Simulation summary

| compound | space group | case | theory | volume [Å³ per atom] |
|---|---|---|---|---|
| TiWCu | P4/nmm | +3.6% biaxial strain in the (110) plane | AM05 | 14.9 |